CuAl2-type AgIn2, Ta on the In site (Ta_In), site fraction 1/16
functional: DFT-r2SCAN
substitution energy E_sub: 2.22 eV

CrB-type ScSi (space group Cmcm), Au substituting for Sc, 1 in 14
functional: PET-OMat-S (machine-learned potential)
substitution energy E_sub: 2.12 eV

rhombohedral Sn2Si5C6Ge (space group R3m), B on the C site (B_C) (site 4 of 6), site fraction 1/18
functional: DFT-HSE06
substitution energy E_sub: -0.62 eV

rhombohedral Sc4Rh2AuCu (space group R-3m), Co on the Cu site (Co_Cu), site fraction 1/4
functional: r2SCAN+rVV10
substitution energy E_sub: 0.20 eV

monoclinic Bi3SbSe3 (space group P2_1/m), Ge on the Bi site (Ge_Bi) (next to 1 Sb and 5 Se), site fraction 1/12
functional: DFT (LDA)
remark: doubtful: it includes the strain energy of another functional's geometry
substitution energy E_sub: 0.81 eV

monoclinic HfTi5N5 (space group C2/m), W on the Hf site (W_Hf), site fraction 1/4
functional: DFT-r2SCAN
remark: doubtful
substitution energy E_sub: 3.50 eV

fluorite-type platinum dialuminide (space group Fm-3m), Ti on the Pt site (Ti_Pt), site fraction 1/8
functional: PET-OMat-S (machine-learned potential)
substitution energy E_sub: 4.33 eV

SnSb2Te4 (space group R-3m), Cl substituting for Te (3-fold site), 1 in 16
functional: rVV10
substitution energy E_sub: -0.50 eV

monoclinic Pd5Zn6 (space group C2/m), Pt on the Pd site (Pt_Pd) (site 3 of 3), site fraction 1/15
functional: MACE-MPA-0 (machine-learned potential)
substitution energy E_sub: -0.03 eV

MgSnGe2O6 (space group R3), Ga substituting for Ge (site 2 of 2), 1 in 8
functional: DFT-PBEsol
substitution energy E_sub: 0.34 eV

tetragonal ditantalum silicide (space group I4/mcm), Fe on the Si site (Fe_Si), site fraction 1/8
functional: DFT-r2SCAN
substitution energy E_sub: 1.18 eV

monoclinic Ag2Al2SSe3 (space group C2), P on the S site (P_S), site fraction 1/4
functional: DFT-PBEsol
substitution energy E_sub: 1.83 eV

FeAl3Si2 (space group Pbcn), Ga substituting for Al (10-fold site), 1 in 12
functional: DFT-HSE06
remark: doubtful: it includes the strain energy of another functional's geometry
substitution energy E_sub: 0.32 eV

tetragonal Co2AuS4 (space group I4_1/amd), Mn on the Au site (Mn_Au), site fraction 1/4
functional: DFT-HSE06
remark: doubtful: it includes the strain energy of another functional's geometry
substitution energy E_sub: -2.39 eV

monoclinic KLaSiSe4 (space group P2_1), In on the Si site (In_Si), site fraction 1/4
functional: PET-OMat-S (machine-learned potential)
substitution energy E_sub: 1.08 eV

HfVCo4 (space group F-43m), Zr substituting for Hf, 1 in 4
functional: DFT-PBEsol
substitution energy E_sub: 0.17 eV

monoclinic ordered WS1.75Te0.25 (space group Pm), P on the S site (P_S) (site 7 of 7), site fraction 1/28
functional: rVV10
substitution energy E_sub: 1.75 eV

rhombohedral Ti2Mo5 (space group R-3m), Pb on the Mo site (Pb_Mo) (site 2 of 3), site fraction 1/20
functional: vdW-DF-cx
remark: doubtful: it includes the strain energy of another functional's geometry
substitution energy E_sub: 1.99 eV

hexagonal Ta2WVS8 (space group P-6m2), Nb on the Ta site (Nb_Ta), site fraction 1/6
functional: rVV10
substitution energy E_sub: -0.05 eV

Ba3In5 (space group P63/mmc), Ga substituting for In (3-fold site), 1 in 20
functional: MACE-MPA-0 (machine-learned potential)
substitution energy E_sub: 0.10 eV

cubic Sc4Ru7Ge6 (space group Im-3m), Si on the Ge site (Si_Ge), site fraction 1/12
functional: DFT (LDA)
remark: doubtful: it includes the strain energy of another functional's geometry
substitution energy E_sub: -0.40 eV

HfCr6P4 (space group P-6m2), As substituting for P (6-fold site), 1 in 12
functional: r2SCAN+rVV10
remark: doubtful: it includes the strain energy of another functional's geometry
substitution energy E_sub: -2.15 eV

Pt5Ni3Ge7Si (space group Pm), Al substituting for Ge (site 7 of 7), 1 in 21
functional: DFT-r2SCAN
substitution energy E_sub: -0.91 eV

triclinic Al3As2Sb (space group P1), Ge on the Al site (Ge_Al) (site 4 of 6), site fraction 1/12
functional: DFT-HSE06
remark: doubtful: it includes the strain energy of another functional's geometry
substitution energy E_sub: 1.69 eV